{"formula": "YRh₂NiB", "sg": "P4/mmm", "case": "+1% uniaxial strain parallel to [100]", "xc": "HSE06", "cell volume per atom [Å3/atom]": 14}
{"formula": "FeIr7", "sg": "Fm-3m", "case": "at 20 GPa", "xc": "PBEsol", "remark": "not the ground state", "cell volume per atom [Å3/atom]": 13}
{"formula": "Ta₂CN", "sg": "Amm2", "xc": "PET-OMat-S (machine-learned potential)", "cell volume per atom [Å3/atom]": 12}
{"formula": "Cs₂NaInBr₃Cl₃", "sg": "Fmm2", "xc": "TM", "cell volume per atom [Å3/atom]": 31}